| formula | system | functional | remark | result |
|---|---|---|---|---|
| amorphous SiO2 with 4.1 OH per nm² | reaction WF6 → WF5* + F* at a full inhibitor layer of bis(dimethylamino)dimethylsilane (bound by SiMe2(NMe2)2 + H* → SiC4H12N* + C2H7N; 2.1 per nm²), less one molecule per cell,, 1.45 nm² cell | r2SCAN+rVV10 | not checked against measurements; one patch of a glass that a learned potential made; the reference layer relaxed to a lower form; the slab has a lower form | ΔE‡ relative to the separated reactants 1.25 eV; activation energy from the adsorbed state 1.70 eV; ETS(inhibited) − ETS(uninhibited), each at its best site 0.97 eV |
| Ru(0001) (clean surface) | reaction HfI4 → HfI3* + I* at a full inhibitor layer of butanal (bound by butanal → C4H7O* + ½ H2; 3.8 per nm²), surface cell area 1.57 nm² | optB88-vdW//r2SCAN+rVV10 | not checked against measurements; the inhibitors move aside, over an unknown barrier; the top may be a constrained point on the way into the layer | ΔE‡ relative to the separated reactants -0.56 eV; ETS(inhibited) − ETS(uninhibited), each at its best site 4.08 eV |
| hydrogenated amorphous silicon carbide (a-SiC:H, 42 at.% H, Si₄₀C₄₄H₆₀ cell) | reaction Si-C + HF → Si-F + H-C of one molecule with one Si-C bond, one 1.9 Å bond, chosen for its low-lying saddle point, between the attacked Si (bonded to 4 C) and the leaving C (bonded to 4 Si, at 86°, 121° and 122° to the bond) | rev-vdW-DF2 on r2SCAN+rVV10 geometries | barely checked against measurements; the glass is a bond-switching model; probably about 0.2 eV too low, to judge by coupled cluster on molecules | ETS (vs. free gas + empty glass) 0.54 eV; barrier height from the molecule's lowest-energy configuration adjacent to the bond 0.89 eV |
| non-crystalline Si₄O₅N₂ | reaction Si-N + HF → Si-F + H-N of one molecule with one Si-N bond, one representative scissile bond of 1.73 Å making angles of 107° and 129° at N, first shells: 2 O and 2 N around the attacked Si, 3 Si around the leaving N | PBE0-D3(BJ) on r2SCAN+rVV10 geometries | barely checked against measurements; a learned potential made the glass; probably about 0.2 eV too low, to judge by coupled cluster on molecules; the attacked bond doesn't fully break | ETS (vs. free gas + empty glass) 1.02 eV; barrier height from the molecule's lowest-energy configuration adjacent to the bond 1.37 eV |